{"formula": "Ru(0001) surface with a full monolayer of hydrogen adsorbed at fcc sites", "case": "reaction Hf(NEtMe)4 → C12H31HfN4* + H* (by C-H scission; Hf(NEtMe)4 = tetrakis(ethylmethylamido)hafnium), 1.01 nm² surface unit cell, gas-phase pressure of 10 Pa", "xc": "transition-state theory on rev-vdW-DF2//r²SCAN+rVV10", "remark": "this method missed its lab check on sticking probabilities; another reaction may be faster; assumes that the H is carried off; crowded by its periodic images", "log10(net TOF / s⁻¹) at 150 °C, without competing reactions": -3.2, "log10(net TOF / s⁻¹) at 250 °C, without competing reactions": -3.2, "log10(net TOF / s⁻¹) at 350 °C, without competing reactions": -3.2, "log10(net TOF / s⁻¹) at 450 °C, without competing reactions": -3.1}
{"formula": "HfO2(-111) (monoclinic, hydroxylated, terminal OH 2.3/nm², bridging OH 2.3/nm²)", "case": "HfCl4 adsorbed on a full inhibitor layer of (dimethylamino)trimethylsilane (bound by SiMe3(NMe2) + H* → SiC3H9* + C2H7N; 3.1 per nm²), less one molecule per cell,, 1.31 nm² surface unit cell, gas-phase pressure of 10 Pa", "xc": "transition-state theory on rev-vdW-DF2//r²SCAN+rVV10", "remark": "not checked against measurements; the reference layer relaxed to a lower form; with estimated vibrations", "log₁₀ of the equilibrium fractional surface coverage of the undissociated molecule at 250 °C, reactions excluded": 0.0}
{"formula": "TiN(111) with a full monolayer of O at the next-layer N lattice sites and 1/3 ML H bonded to O", "case": "reaction O-H* + Ru(C6H6)(chd) → O-Ru(C6H6)(chd·H)* (Ru(C6H6)(chd) = (benzene)(1,3-cyclohexadiene)ruthenium), 0.93 nm² surface unit cell, gas-phase pressure of 10 Pa", "xc": "transition-state theory on optB88-vdW//r²SCAN+rVV10", "remark": "r2SCAN+rVV10 missed its lab check on sticking probabilities; a lower path may exist; the product can fall back, so it assumes a further step that takes 1 s; the saddle may be that of another motion", "log10(net TOF / s⁻¹) at 150 °C, without competing reactions": -7.1, "log10(net TOF / s⁻¹) at 250 °C, without competing reactions": -8.5, "log10(net TOF / s⁻¹) at 350 °C, without competing reactions": -9.5, "log10(net TOF / s⁻¹) at 450 °C, without competing reactions": -10.2}
{"formula": "SiOCH model surface of methylated a-SiO2 (2.8 Si-CH3/nm², 1.4 OH/nm²)", "case": "reaction O-H* + Ni(dmap)2 → O-Ni(dmap)* + Hdmap (Ni(dmap)2 = bis(1-dimethylamino-2-propoxo)nickel) at a full inhibitor layer of (dimethylamino)trimethylsilane (bound by SiMe3(NMe2) + H* → SiC3H9* + C2H7N; 0.7 per nm²), 1.45 nm² surface unit cell, gas-phase pressure of 10 Pa", "xc": "transition-state theory on ωB97M-V//r²SCAN+rVV10", "remark": "not checked against measurements; one patch of a glass that a learned potential made; the slab may have a lower form; with estimated vibrations", "E_a for desorption of the gaseous product (Arrhenius, 250 °C) [eV]": 0.93, "log10[k_des(product) (s⁻¹)] at 250 °C": 10.4}
{"formula": "clean (111) surface of copper", "case": "reaction CH3O3S* → CH3O2S* + O* at a full inhibitor layer of methanesulfonic acid (bound by MeSO3H → CH3SO3* + ½ H2; 5.4 per nm²), slab cell with a surface area of 1.48 nm²", "xc": "transition-state theory on rev-vdW-DF2//r²SCAN+rVV10", "remark": "r2SCAN+rVV10 missed its lab check on layers' densities and losses; faster ways of decomposing weren't searched; other bonds change too; the initial surface has a lower form; the product can fall back, so it assumes a further step that takes 1 s; the products may lie far above their lowest places; with estimated vibrations", "log10(net TOF / s⁻¹) at 150 °C, without competing reactions": -7.4, "log10(net TOF / s⁻¹) at 250 °C, without competing reactions": -6.0, "log10(net TOF / s⁻¹) at 350 °C, without competing reactions": -5.0, "log10(net TOF / s⁻¹) at 450 °C, without competing reactions": -4.4}
{"formula": "tungsten (110) surface with an ordered (2×1) oxygen adlayer in three-fold hollows at half-monolayer coverage", "case": "reaction Hf(NMe2)4 → Hf(NMe2)3* + NMe2* (Hf(NMe2)4 = tetrakis(dimethylamido)hafnium) at a full inhibitor layer of butanethiol (bound by BuSH → C4H9S* + ½ H2; 5.3 per nm²), 1.70 nm² surface unit cell, gas-phase pressure of 10 Pa", "xc": "transition-state theory on rev-vdW-DF2//r²SCAN+rVV10", "remark": "not checked against measurements; from a constrained structure, not a true saddle; the final products' energy is unknown; with estimated vibrations", "log10(net TOF / s⁻¹) at 150 °C, without competing reactions": -80.9, "log10(net TOF / s⁻¹) at 250 °C, without competing reactions": -66.8, "log10(net TOF / s⁻¹) at 350 °C, without competing reactions": -57.2}